First-principles data

| Formula | Space group | Case | Functional | Remark | Isotropic hf interaction constant a of ⁶⁹Ga [MHz] | Ga-69 dipolar hyperfine constant A_dip (A∥ = A_iso + 2A_dip) [MHz] |
|---|---|---|---|---|---|---|
| GaN (gallium(III) nitride) | - | Mg on the Ga site complexed with Mn on the Ga site (MgGa–MnGa), charge 0, spin 3/2, about Cs symmetry, nucleus: Ga with 4 N at 1.90 to 2.01 Å, 3.23 Å from the atom with the most spin, mean of 2 alike | DD-PBE0 on HSE06 geometries | the isotropic part lacks core polarization | 25.9 | 1.58 |
| β-Ga2O3 | C2/m | Si on Ga's site next to Ti on Ga's site, charge +1, spin 1/2, on the Ga site with 4 O at a mean 1.84 Å and the Ga site with 6 O at a mean 2.00 Å, about Cs symmetry, nucleus: Ga with 4 O at 1.83 to 1.87 Å, 3.46 Å from the atom with the most spin, mean of 2 alike | DD-PBE0 on HSE06 geometries | rough, as it's sensitive to the k-mesh; the isotropic part lacks core polarization | 5.02 | 0.53 |